According to HISS, Ni replacing Ir (Ni_Ir) in Mg4IrPtSn2 (No. 187) (site fraction 1/4) has an electronic density of states near the Fermi level (within about 0.4 eV) of 0.177 states/eV per atom.
At the HSE06 level, Ba replacing Gd (Ba_Gd) in Pu2C3-type Gd2C3 (dopant: Ba, 12.5%) shows an electronic density of states near the Fermi level (within about 0.4 eV) of 0.292 states/eV per atom, a spin polarization near EF of -8.16 %, a net μ_spin per cell of 51.96 μ_B and a maximum spin magnetic moment on a single atom of 7.170 μ_B.
According to r2SCAN+SOC, Sb replacing Ge (Sb_Ge) in YTaGe (No. 129) (site fraction 1/8) has an electronic density of states near the Fermi level (within about 0.4 eV) of 0.702 states/eV per atom.
At the r2SCAN level, the neutral N vacancy (V_N) in Hf4ZnAlN2 (No. 187) (32 atoms per supercell) shows an electronic density of states near the Fermi level (within about 0.4 eV) of 0.404 states/eV per atom.
At the r2SCAN level, Y2PdAu3Ga4 (No. 21) shows an electronic density of states near the Fermi level (within about 0.4 eV) of 0.443 states/eV per atom.
According to r2SCAN-L, Zn substituting for Ge (4-fold site) in Sc2Ni4GaGe3 (P-4m2) (1 in 12) has an electronic density of states near the Fermi level (within about 0.4 eV) of 0.648 states/eV per atom.
At the LDA level, Ca3AuAl3Ge2 (No. 157) shows an electronic density of states near the Fermi level (within about 0.4 eV) of 0.212 states/eV per atom.
At the HSE06 level, Cu replacing Zr (Cu_Zr) in AlB2-type ZrB2 (dopant: Cu, 25%) shows an electronic density of states near the Fermi level (within about 0.4 eV) of 0.185 states/eV per atom.
According to rev-vdW-DF2, the neutral Zn vacancy (V_Zn) in CaLa2Zn (No. 123) (32 atoms per supercell) has an electronic density of states near the Fermi level (within about 0.4 eV) of 1.237 states/eV per atom.
At the r2SCAN+D3(BJ) level, a neutral S-on-V antisite in TaWV2S8 (P-6m2) (36-atom cell) shows an electronic density of states near the Fermi level (within about 0.4 eV) of 0.276 states/eV per atom, a spin polarization near EF of -5.57 %, a net μ_spin per cell of 6.327 μ_B and a maximum spin magnetic moment on a single atom of 0.976 μ_B.
At the HSE06 level, Sc4Nb6Ge5As (No. 8) (near configuration) shows an electronic density of states near the Fermi level (within about 0.4 eV) of 0.401 states/eV per atom.
According to vdW-DF2, Pb substituting for V (14-fold site) in Ta3NbV6Si6 (Amm2) (8.33% Pb) has an electronic density of states near the Fermi level (within about 0.4 eV) of 0.807 states/eV per atom.
According to r2SCAN, RuCoNi2Si8 (Fmmm) has an electronic density of states near the Fermi level (within about 0.4 eV) of 0.273 states/eV per atom.
According to revTPSS, MoPd3Rh5 (Imm2) has an electronic density of states near the Fermi level (within about 0.4 eV) of 1.006 states/eV per atom.
According to r2SCAN-L, neutral N at an interstitial site (N_i) in Mg3Pt12Ag (No. 123) (32 atoms per supercell) has an electronic density of states near the Fermi level (within about 0.4 eV) of 0.721 states/eV per atom.
At the r2SCAN+SOC level, the neutral Si vacancy (V_Si) in Ca2Pd2Si (No. 43) (30 atoms per supercell) shows an electronic density of states near the Fermi level (within about 0.4 eV) of 0.360 states/eV per atom.
At the LDA level, C15b HfNi5 shows an electronic density of states near the Fermi level (within about 0.4 eV) of 1.353 states/eV per atom and a maximum spin magnetic moment on a single atom of 0.000 μ_B.
According to r2SCAN+SOC, Fe replacing Cr (Fe_Cr) in VCr2AlB4 (No. 47) (site fraction 1/8) has an electronic density of states near the Fermi level (within about 0.4 eV) of 0.365 states/eV per atom.
According to HSEsol, Cd replacing Sb (Cd_Sb) (site 3 of 3) in La4Ni3Sb8 (No. 42) (site fraction 1/16) has an electronic density of states near the Fermi level (within about 0.4 eV) of 0.386 states/eV per atom.
At the HSE12s level, the neutral Mo vacancy (V_Mo) (site 1 of 2) in TaW3Mo2N6 (No. 8) (36 atoms per supercell) shows an electronic density of states near the Fermi level (within about 0.4 eV) of 0.316 states/eV per atom.
According to r2SCAN+D3(BJ)-ATM, ZrV7C4S4 (No. 164) (pair in the middle configuration) has an electronic density of states near the Fermi level (within about 0.4 eV) of 0.643 states/eV per atom and a pair interaction energy E_int (negative values indicate attraction) of 0.331 eV.
At the r2SCAN+rVV10 level, the neutral S vacancy (V_S) in Sc8InS4 (No. 87) (26 atoms per supercell) shows an electronic density of states near the Fermi level (within about 0.4 eV) of 0.710 states/eV per atom.
According to HSEsol, Ru substituting for Ta in TaS2 (R-3m) (1 in 8) has an electronic density of states near the Fermi level (within about 0.4 eV) of 0.309 states/eV per atom.
According to HSE06, the neutral Si vacancy (V_Si) (4-fold site) in CaZrFe4Si4 (No. 123) (40 atoms per supercell) has an electronic density of states near the Fermi level (within about 0.4 eV) of 0.308 states/eV per atom, a spin polarization near EF of -20.55 % and a maximum spin magnetic moment on a single atom of 2.771 μ_B.